Simulation summary

formula, symmetry, case, functional, theoretical VBM–CBM gap [eV]
RuIr8, "I4/mmm, no. 139", "ε_[100] = -1.5%, uniaxial", GGA-PBEsol, 0.00
Sc5Ga4, C2/m, -, HSE06 hybrid DFT, 0.00
Lu2CCl2, R-3m, at 3 GPa, r²SCAN+D4, 1.17
HfSnPt2Se8, "P2/m, no. 10", "(001)-plane biaxial strain: +1.5%, cell clamped out of plane", HSE06 hybrid DFT, 0.78
C3H9ClSi, P21/m, at 1 GPa, HSE06+D3, 7.49
Cu7In, "Fm-3m, no. 225", -, DFT-LDA, 0.00
SrMg5P4, "P-3m1, no. 164", [11-20]–[0001] shear strain: +2.25%, r2SCAN meta-GGA, 1.59
C8H6S2, "P21/c, no. 14", "ε_[001] = +0.75%, uniaxial", r²SCAN+D3(BJ), 2.68